Task: estimate the r2SCAN result for the Mn-H pair (Mn on Cu's site and interstitial H) in copper dialuminide (I4/mcm) (θ phase, supercell of 96 sites, pair separation 4.38 Å, no common host neighbour, H coordinated by 2 Al) (remark: the functionals find different magnetic states).
Answer: magnetic moment of Mn 2.82 μB and magnetic moment of H 0.00 μB

Task: estimate the RPBE on r2SCAN geometries result for Mn_i migration in dimolybdenum carbide (Pbcn) (axes a < c < b).
Answer: magnetic moment of Mn (at the transition state) 0.82 μB

Task: estimate the r2SCAN result for the Mn-O pair (Mn on Al's site and interstitial O) in ruthenium aluminide (Pm-3m) (CsCl structure type, 108-site supercell model, r = 1.95 Å, zero common host neighbors, O next to 1 Al).
Answer: magnetic moment of Mn 3.09 μB and magnetic moment of O 0.03 μB

Q: What does RPBE on r2SCAN geometries give for Mn diffusing by the vacancy mechanism in molybdenum disilicide (I4/mmm) (substitutional on the Mo site, paired with V_Mo)?
A: The magnetic moment of Mn (at the transition state) is 0 μB.

Task: estimate the PBEsol on r2SCAN geometries result for Mn_i migration in titanium silicon carbide (P6_3/mmc).
Answer: magnetic moment of Mn (at the transition state) 2.36 μB

Q: What does RPBE on r2SCAN geometries give for Mn diffusing by the vacancy mechanism in vanadium nitride (P-6m2) (on the V sublattice, in a pair with one V vacancy)?
A: The magnetic moment of Mn (in the lowest state) is 2.10 μB.

Task: estimate the LDA on rescaled PBEsol geometries result for the solute Mn on the (111) surface of Rh (Fm-3m) (unreconstructed, with the B step (close-packed, with a triangular microfacet), on the vicinal (332) surface with terraces 12.3 Å wide, one Mn per 8.0 Å of step, with Mn in place of a step-edge Rh atom).
Answer: magnetic moment of Mn 3.4 μB